Computed values

RPBE + harmonic transition-state theory on rescaled r²SCAN geometries and vibrations gives migration of the C interstitial in Al3Ni2 [P-3m1, trigonal] (highest-D direction, (001) in-plane) (remark: not checked against measurements) a log₁₀[D₀/(m² s⁻¹)] at 400 °C of -6.8.